Q: What does r2SCAN+rVV10 give for SrMg₂As₂ (0001) [P3̄m1] with a Sc₂S₃ (001) [Fddd] overlayer?
A: The work of separation is 0.748 J/m², the shortest distance across is 2.44 Å and the interface dipole is 0.481 eV.

Q: What does r2SCAN+rVV10 give for ZrSiO₄ (110) [I4₁/amd] with a LaTaO₄ (001) [P2₁/c] overlayer?
A: The work of separation is 1.34 J/m², the shortest distance across is 2.01 Å and the interface dipole is -1.49 eV.

Q: What does r2SCAN+rVV10 give for NdBO₃ (011) [Pnma] with a Li₂O (111) [Fm3̄m] overlayer?
A: The work of separation is 1.31 J/m², the shortest distance across is 1.81 Å and the interface dipole is -0.648 eV.

Q: What does r2SCAN+rVV10 with HSE06 band edges give for a Nb₂C (100) [Pnma] contact on ScBO₃ (101̄4) [R3̄c] (remark: this method failed a lab check: a barrier's change between two metals on one substrate)?
A: The electron barrier is 1.40 eV and the hole barrier is 4.92 eV.

Task: estimate the HSE06 with spin–orbit coupling result for the InₓGa₁₋ₓAs (x = 0.125)/Al₀.₇₅Ga₀.₂₅As₀.₆₂₅Sb₀.₃₇₅ heterojunction, coherently strained to (001)-oriented GaAs.
Answer: electron barrier from the first layer into the second 0.328 eV, hole barrier from the first layer into the second -0.200 eV, calculated first layer's gap 1.09 eV and calculated second layer's gap 1.22 eV

Q: What does r²SCAN give for Y₂ZrN₃ in #164?
A: The energy given off on taking up solid Cu is 0.00 eV per Cu atom and the mass that the first step takes up as Cu is 0.0 %.

Task: estimate the r²SCAN result for HfB2 on InGaAs2(110).
Answer: interface energy 1.65 J/m²

Q: What does r2SCAN+rVV10 with HSE06 band edges give for a MoO₂ (101̄) [P2₁/c] contact on MgPdF₆ (011̄2) [R3̄] (remark: this method failed a lab check: a barrier's change between two metals on one substrate)?
A: The electron barrier is 1.22 eV and the hole barrier is 3.02 eV.